Computed values

With DFT-r2SCAN, we obtain for monoclinic Ca₂CrSbO₆ in No. 14 a volumetric mass density of 5.07 g/cc and a cohesive energy per atom of 5.31 eV atom⁻¹. With DD-r2SCANH with spin-orbit coupling, we obtain for I-phase copper(I) tetrathiomolybdate a DD-r2SCANH minimum direct gap minus fundamental gap of 0.36 eV.